formula  space group  method  result  measured
Cs$_{6}$OTeBr$_{2}$  No. 146  r²SCAN+rVV10  formation energy per atom -1.46 eV/atom  -
KCoO$_{2}$  No. 92  r²SCAN+U  ρ 3.53 g/cm³  KCoO2 (tetragonal, P4/nmm): density 3.65 g/cm³ (powder, directly measured, not X-ray density)
NbFeGe  No. 189  GGA-PBE  magnetization M 0.00 μB per atom  -
Hg2MnI6  P42/nmc  r²SCAN+U+rVV10  calculated band gap E$_{g}$ 1.82 eV  -
YIrGe$_{2}$  No. 71  r²SCAN  formation energy per atom -0.88 eV/atom  -
YW$_{2}$Ga$_{4}$  No. 139  r²SCAN  ρ 10.42 g/cm³; energy relative to competing phases 108 meV atom⁻¹; cohesive energy 4.74 eV/atom; total density of states (TDOS) at E$_{F}$ 0.44 per eV per atom  -
Cs$_{2}$MoCl$_{4}$  No. 123  r²SCAN+U+rVV10  formation energy per atom -1.77 eV/atom  -
RaPd$_{2}$  No. 227  r²SCAN  ρ 10.75 g/cm³; energy relative to competing phases -40 meV atom⁻¹; cohesive energy 3.73 eV/atom; total density of states (TDOS) at E$_{F}$ 0.23 per eV per atom  -